Simulation summary

Crystal  Symmetry  Case  Functional  Remark  Result  measured
baddeleyite-type TiO2  P21/c  (010) surface, 9.7 Å film  HSE06  -  computed VBM–CBM gap 3.21 eV  bulk TiO2 (phase not stated): band gap = 3.0 eV (bulk)
MoRb2Br5I  I4mm, tetragonal  -  r²SCAN  -  density of electronic states g(E) within roughly 0.4 eV on either side of the Fermi level 0.311 states/eV per atom; spin polarization near the Fermi level 95.91 %; maximum site-projected spin moment 1.629 μB  -
Sn2Zn2PSb3  C2, monoclinic  In dopant on a Sn site, 1 out of 8  LDA  doubtful: it includes the strain energy of another functional's geometry  substitutional energy -0.05 eV  -
lanthanum yttrium selenide (La4YSe5)  I4/m, tetragonal  -  PBEsol  -  elastic modulus C33 195.4 GPa; elastic modulus C44 15.04 GPa; ν_VRH 0.313; polycrystalline longitudinal sound velocity 4.359 km/s; transverse elastic wave velocity in the polycrystal 2.273 km/s; θ_D^el 254.2 K  -
VRh4Pt4 intermetallic  I4/mmm, tetragonal  (110)-oriented surface, 11.5 Å thick  HSE06  -  density of electronic states g(E) within roughly 0.2 eV on either side of the Fermi level 0.657 states/eV per atom  -
MnSb2O6  P-31m, trigonal  (11-20)-oriented surface, 7.8 Å thick  r²SCAN+rVV10  -  magnetization M 0.56 μ_B/atom  -
tantalum selenide (Ta2Se)  P4/nmm, tetragonal  As dopant on a Ta site (14-fold site), 1 out of 16  r²SCAN  -  density of electronic states g(E) within roughly 0.4 eV on either side of the Fermi level 0.537 states/eV per atom  -
Mg6Pt5Ag intermetallic  -  (001)-oriented film, thickness ≈ 14 Å, indexed as {101} in the underlying tetragonal cell, Cd substituted for the outermost Mg  r²SCAN  -  computed VBM–CBM gap 0.00 eV  -
HfPtPdCu  I-4m2  -  r²SCAN+SOC  -  density of electronic states g(E) within roughly 0.4 eV on either side of the Fermi level 0.345 states/eV per atom  -
La4MgCaSe2S4  Pm, monoclinic  -  MS-PBEl  -  density of electronic states g(E) within roughly 0.4 eV on either side of the Fermi level 0.349 states/eV per atom; energy of mixing ΔE_mix (reference states: CaMgLa4S6 and CaMgLa4Se6, both in space group P2/m) 12.25 meV per atom  -
ZnYSbO  P4/nmm, tetragonal  -  r²SCAN  -  a 4.070 Å; c 9.434 Å  -
Hg4CdSeS3Te  C222, orthorhombic  -  r²SCAN  -  volume per atom 28.4 Å^3/atom  -
ilmenite-type NbLiO3  -  P dopant on an O site, 1 out of 24  SevenNet-0 (machine-learned potential)  -  substitutional energy 5.18 eV  -
potassium gold bromide (K2AuBr5)  C2/m, monoclinic  -  HSE06  doubtful  effective mass of electrons 0.34 m₀  -
vanadium nickel germanide (VNiGe)  P2_1/m, monoclinic  (001)-oriented surface, 13.4 Å thick  N12  doubtful: it includes the strain energy of another functional's geometry  specific surface energy 2.90 J m⁻²  -
VZnGa2 intermetallic  -  (100)-oriented film, approx. thickness 9 Å, Ti instead of the outermost V  vdW-DF-C09  doubtful  maximum site-projected spin moment 0.526 μB  -
Sr2CuO2ClBr  I4mm  -  HSE06  -  density of electronic states g(E) within roughly 0.2 eV on either side of the Fermi level 0.092 states/eV per atom  -
ZrNbW4 intermetallic  F-43m, cubic  neutral Nb-on-W antisite defect, 24-site supercell  HSE06  -  density of electronic states g(E) within roughly 0.4 eV on either side of the Fermi level 0.353 states/eV per atom  -
TiV3  Cmcm  (001) surface, 8.4 Å film  HSE06  -  WF 4.61 eV  -
uranium silicide (USi)  Pnma, orthorhombic  -  BEEF-vdW  -  density of electronic states g(E) within roughly 0.2 eV on either side of the Fermi level 1.696 states/eV per atom; spin polarization near the Fermi level 40.19 %; maximum site-projected spin moment 1.693 μB  -
MnCo4Al5 intermetallic  P4/mmm, tetragonal  -  CHGNet 0.3.0 (machine-learned potential)  -  volume per atom 11.9 Å^3/atom  -
indium selenide (In3Se2)  Fdd2, orthorhombic  (100)-oriented surface, 12.1 Å thick  HSEsol  doubtful: it includes the strain energy of another functional's geometry  specific surface energy 0.24 J m⁻²  -
sodium barium niobium oxide (NaBa3NbO6)  R-3c, rhombohedral  neutral Nb vacancy, 44-atom cell, μ_i = μ_i(pure element)  PBEsol  -  formation energy E_f 16.21 eV  -
Hf3Co2Zn3 intermetallic  P31m, trigonal  Fe dopant on a Co site, 1 out of 6  r²SCAN  -  density of electronic states g(E) within roughly 0.4 eV on either side of the Fermi level 0.653 states/eV per atom  -